According to DFT-PBE, an isolated sheet of germanium selenide has an average in-plane Young's modulus of the sheet of 31.40 N/m.
According to MACE-MPA-0 (machine-learned potential), a sheet of MoSSe has an average in-plane Young's modulus of the sheet of 130.8 N/m.
According to DFT-PBEsol, an isolated sheet of cadmium iodide has an average in-plane Young's modulus of the sheet of 24.35 N/m.
According to DFT-PBEsol, an isolated sheet of cadmium zinc chloride (CdZnCl4) has an average in-plane Young's modulus of the sheet of 32.96 N/m.
According to DFT-PBEsol, a sheet of YOBr has an average in-plane Young's modulus of the sheet of 111.7 N/m.
At the GFN1-xTB (tight binding) level, a sheet of AgBr shows an average in-plane Young's modulus of the sheet of 13.80 N/m.
According to MACE-MPA-0 (machine-learned potential), an isolated sheet of niobium ditelluride has an average in-plane Young's modulus of the sheet of 58.25 N/m.
At the DFT-PBEsol level, a sheet of ZrPtSe4 shows an average in-plane Young's modulus of the sheet of 46.79 N/m.
According to PET-OMat-S+D3(BJ) (machine-learned potential), an isolated sheet of In2SeS has an average in-plane Young's modulus of the sheet of 47.17 N/m.
According to DFT-PBEsol, a sheet of LuInAsCl has an average in-plane Young's modulus of the sheet of 55.39 N/m.
According to DFT-PBE, an isolated sheet of hafnium disulfide has an average in-plane Young's modulus of the sheet of 77.64 N/m.
At the Stillinger-Weber (force field) level, a sheet of MoS2 shows an average in-plane Young's modulus of the sheet of 97.74 N/m.
According to DFT-PBEsol, an isolated sheet of indium monosulfide has an average in-plane Young's modulus of the sheet of 57.44 N/m.
According to MACE-MPA-0 (machine-learned potential), an isolated sheet of ReSSe has an average in-plane Young's modulus of the sheet of 33.83 N/m.
According to DFT-PBEsol, an isolated sheet of tin disulfide has an average in-plane Young's modulus of the sheet of 70.40 N/m.
At the PET-MAD-S 1.6 (machine-learned potential) level, an isolated sheet of mercury zinc iodide (HgZnI4) (remark: doubtful: it relaxed to a cell whose proportions differ from the given one's by over 8%) shows an average in-plane Young's modulus of the sheet of 15.28 N/m.
At the DFT-PBE level, a sheet of BSb shows an average in-plane Young's modulus of the sheet of 88.07 N/m.
According to DFT-r2SCAN, an isolated sheet of indium monotelluride has an average in-plane Young's modulus of the sheet of 45.00 N/m.
At the rev-vdW-DF2 level, an isolated sheet of GeSb2SeTe3 shows an average in-plane Young's modulus of the sheet of 75.14 N/m.
At the MACE-MPA-0+D3(BJ) (machine-learned potential) level, an isolated sheet of indium gallium telluride (InGaTe2) shows an average in-plane Young's modulus of the sheet of 45.02 N/m.
According to DFT-PBEsol, an isolated sheet of mercury zinc chloride (HgZnCl4) has an average in-plane Young's modulus of the sheet of 18.97 N/m.
According to PBEsol+D3(BJ), an isolated sheet of arsenic has an average in-plane Young's modulus of the sheet of 41.73 N/m.
At the DFT-PBE level, an isolated sheet of tungsten disulfide shows an average in-plane Young's modulus of the sheet of 139.0 N/m.
According to r2SCAN+D3(BJ), an isolated sheet of BiSbSe3 has an average in-plane Young's modulus of the sheet of 68.94 N/m.
At the DFT (LDA) level, an isolated sheet of thallium(I) sulfide shows an average in-plane Young's modulus of the sheet of 14.39 N/m.
According to DFT (LDA), an isolated sheet of antimony triselenide has an average in-plane Young's modulus of the sheet of 73.90 N/m.
According to DFT-PBEsol, an isolated sheet of hafnium diselenide has an average in-plane Young's modulus of the sheet of 69.78 N/m.
At the DFT (LDA) level, an isolated sheet of indium gallium sulfide (InGaS2) shows an average in-plane Young's modulus of the sheet of 70.96 N/m.
According to PET-OMat-S+D3(BJ) (machine-learned potential), an isolated sheet of tungsten molybdenum selenide (WMoSe4) has an average in-plane Young's modulus of the sheet of 102.5 N/m.
According to PET-OMAD-S (machine-learned potential), an isolated sheet of antimony(III) telluride has an average in-plane Young's modulus of the sheet of 40.30 N/m.
At the DFT-PBEsol level, a sheet of CdBr2 shows an average in-plane Young's modulus of the sheet of 25.61 N/m.
According to PET-MAD-S 1.6 (machine-learned potential), an isolated sheet of mercury tin sulfide (HgSnS2) has an average in-plane Young's modulus of the sheet of 30.48 N/m.